First-principles data

| Formula | Symmetry | Method | Modulus of elasticity in shear [GPa] | Tensile modulus [GPa] |
|---|---|---|---|---|
| PbGeS3 | P21/c | r2SCAN+rVV10 | 18 | 44 |
| Bi1 Cu1 Pd1 Se3 | P212121 | r²SCAN | 18 | 48 |
| Al2 W1 Zn1 | I-4m2 | r²SCAN | 115 | 278 |
| Cu1 Rh2 Te4 | Fd-3m | r²SCAN | 25 | 69 |
| HfFe2Si2 | Pbcm | r²SCAN | 104 | 260 |
| cubic magnesium dioxide | - | r²SCAN | 94 | 230 |
| Ga2 Ir2 Y1 | P4/nmm | r²SCAN | 34 | 96 |
| Mg2SnS4 | Pnma | r²SCAN | 29 | 73 |
| antiperovskite Sc3PbB | - | r²SCAN | 72 | 168 |
| ordered Mg0.2Hg0.8Te | I-4 | r2SCAN+rVV10 | 13 | 36 |
| Cs2 Ge1 S3 | C2/m | r2SCAN+rVV10 | 7.7 | 20.4 |
| Mg1 O5 V2 | Cmcm | r2SCAN+U | 42 | 111 |